Simulation summary

PBE gives NbV (Pm-3m) (remark: doubtful: the cell and its end members may not have kept one structure) an enthalpy of mixing ΔH_mix with respect to pure Im-3m vanadium and Im-3m niobium of 56.18 meV/atom.